Calculated properties

Q: What does rev-vdW-DF2 give for an adsorbed Ag monomer on the p(2×2) buckled-dimer phase of clean Si(100) (remark: the same calculation in r2SCAN+rVV10 missed its lab check on barriers)?
A: The ΔE_hop, easy direction is 0.403 eV and the second-lowest directional hopping barrier for surface diffusion is 0.631 eV.

Q: What does LAK with a full core hole on r²SCAN geometries give for an O atom (neighbours Ga at 1.92 Å (which has 4 O), Ga at 2.00 Å (4 O), Ga at 2.01 Å (5 O), Ga at 2.34 Å (5 O); 2.07 Å from the defect) at an O vacancy (charge +2; the missing O was bonded to 3 Ga; nearest metals Ga at 1.7 Å, Ga at 2.1 Å, Ga at 2.8 Å, Ga at 3.1 Å and Ga at 3.6 Å) in amorphous Ga₂O₃ (1 eV line broadening, absolute energy scale set by the measured peak of ZnO) (remark: such values missed their lab check; a learned potential made the glass; includes a lasting rearrangement of the glass)?
A: The X-ray absorption onset E_onset at the O K edge (0.25 Mb criterion) is 532.43 eV, the O K-edge absorption centroid position in the 528–548 eV window is 538.28 eV and the O K-edge XAS peak position (only peak) is 533.6 eV.

Task: estimate the r²SCAN on HSE06 geometries result for a substitutional Se impurity (SeC) in C (space group Fd3̄m) (charge -1, spin 1/2, about Cs symmetry, nucleus: C with 4 C at 1.53 to 1.57 Å, 3.07 Å from the atom with the most spin, mean of 2 alike) (remark: this charge is never the stable one; probably depends on the cell's size).
Answer: net spin within the atom's Voronoi cell 0.011 electrons

Task: estimate the rev-vdW-DF2 result for the band of the symmetric Ru-C stretch of CH bonded to two C and Ru (one mode per cell) at the reacting site after the step RuCp2 → C10H9Ru* + H* (RuCp2 dissociates at a C-H bond of a ring) on Ru(0001) + 1/4 ML O (hcp hollows, 2×2) (computational cell 1.0 nm² in area) (remark: not checked against measurements; the product may have lower forms).
Answer: IR intensity per cell with the field normal to the surface 1.9 km/mol

Task: estimate the r²SCAN ΔSCF on HSE06 geometries result for an O atom (bonded to 1 B at 1.33 Å and 1 Si at 1.66 Å with an angle of 145°; bonded to the added B; 0.3 Å into the Si from the interface) at a Si dangling bond (backed by two Si and one O) with B in place of the Si (charge 0; 1.1 Å into the Si from the interface) in a stack of HfO₂ film on the Si(001) substrate (remark: atoms' shifts narrowly missed their lab check; one small model of the interface; includes this model's interface dipole).
Answer: O 1s BE shift (reference: mean peak position inside the amorphous HfO₂, defect absent) 1.18 eV

Task: estimate the vdW-DF2 result for ZrCl₄ adsorbate on a clean RuO₂(110) substrate (undissociated, 0.85 molecules/nm²) (remark: the same calculation in r2SCAN+rVV10 missed its lab check; partly dissociated, with a bond stretched by over 18%).
Answer: adsorption energy, defined as E(adsorbate/surface) − E(surface) − E(free adsorbate) -2.43 eV

Q: What does r²SCAN+rVV10 give for the ligand transfer F* + SiCl4 → Cl* + SiFCl3, which hands Cl to a top Zr atom (originally bonded to 5 F and 3 O; already with 1 Cl in place of as many F) on fluorinated m-ZrO₂(1̄11), F areal density 18.0 × 10¹⁴ cm⁻² (periodic surface cell, 1.33 nm² in area) (remark: the product has a lower form; the starting surface has a lower form; the surface is metastable, as it has a lower form)?
A: The d(Cl–Zr) of the new bond in the product is 2.39 Å.

Task: estimate the r²SCAN+rVV10 result for the reaction Si-N + HCl → Si-Cl + H-N of one molecule with one Si-N bond in a-Si₂N₂O (one site chosen for a low TS energy: bond length 1.73 Å, Si under attack bound to 1 O and 3 N, departing N bound to 3 Si at 93° and 156° from the bond) (remark: a learned potential made the glass; the attacked bond doesn't fully break).
Answer: zero-point energy correction to the reaction energy (relative to the free gas and the empty glass) 0.17 eV